DD-RSH-CAM run on GaAl7N8 (Cm, monoclinic), substitutional Sb impurity at the Al site, alloy with ordered site occupancy, 4b crystallographic site with 4 adjacent nitrogen atoms, 1.89 Å away on average (remark: a charge may not be stable) finished: transition level above valence band (+2/+1) = 3.75 eV, transition level below conduction band (+2/+1) = 2.23 eV, transition level above valence band (+1/0) = 3.79 eV, transition level below conduction band (+1/0) = 2.19 eV